Computed values

Q: What does PBEsol give for LuSbO4 (I41/a) (remark: without LO-TO splitting)?
A: The maximum zone-center phonon frequency (no LO-TO splitting) is 711 1/cm.

Task: estimate the PET-OMat-S (machine-learned potential) result for InBAs2 (P3m1).
Answer: formation enthalpy 0.25 eV/atom

Q: What does LDA give for Sc5SiSe4S (C2/m) (-3% biaxial strain in the (001) plane, other dimensions held)?
A: The computed band-gap energy is 0.00 eV.

Q: What does PBEsol give for CuZr2Sb3 (P-4m2)?
A: The density of states within about 0.2 eV of the Fermi energy is 0.586 states/eV per atom.

Q: What does HSE06 give for AgNaVF6 (F-43m)?
A: The net magnetic moment μ is 0.11 μB/atom.

Task: estimate the r2SCAN result for Hg3S2Se (I-4m2).
Answer: theoretical density 7.548 g/cc and average nearest-neighbor distance 2.594 angstrom

Q: What does PBEsol give for Pu3Cd (P4mm)?
A: The density of states within about 0.4 eV of the Fermi energy is 2.521 states/eV per atom, the GH is 28.15 GPa, the VRH Young's modulus is 75.66 GPa, the second-order elastic constant C11 is 136.3 GPa, the second-order elastic constant C12 is 71.92 GPa and the second-order elastic constant C13 is 74.03 GPa.

Task: estimate the PBEsol result for Li5NBr2 (Immm) (-1.5% biaxial strain in the (001) plane).
Answer: computed minimum direct band gap 2.453 eV

Task: estimate the DD-r2SCANH result for C6Al2Cl10N2S4 (P-1) (at 0.5 GPa).
Answer: computed minimum direct band gap 2.434 eV

Q: What does PBEsol give for Ca2Au6In (Fm-3m)?
A: The cell volume per atom is 22.2 Å^3/atom.

Q: What does HSE06 give for TiTaCo6 (Fm-3m) (remark: doubtful: it includes the strain energy of another functional's geometry)?
A: The formation enthalpy is 0.20 eV/atom.

Q: What does r2SCAN give for Mn6GaGe (P-6m2)?
A: The density of states within about 0.2 eV of the Fermi energy is 0.805 states/eV per atom, the degree of spin polarisation around EF is -41.91 %, the GH is 60.84 GPa, the VRH Young's modulus is 134.0 GPa, the second-order elastic constant C11 is 123.2 GPa and the second-order elastic constant C12 is 17.83 GPa.

Q: What does LDA give for ZnSeO4 (zinc selenate) (I41/a) (+1.5% uniaxial strain along [100])?
A: The computed minimum direct band gap is 2.240 eV.

Task: estimate the PBEsol result for YFeCd5 (P4/mmm) (remark: not the ground state).
Answer: cell volume per atom 21.4 Å^3/atom

Q: What does PBEsol+D3(BJ) give for Al2PAs (P1) (remark: doubtful: it includes the strain energy of another functional's geometry)?
A: The energy relative to the I-42d ordering is 3.131 meV per atom.

Q: What does MACE-MPA-0 (machine-learned potential) give for Pd3Te8 (R-3) (at 2 GPa)?
A: The cell volume per atom is 25.3 Å^3/atom.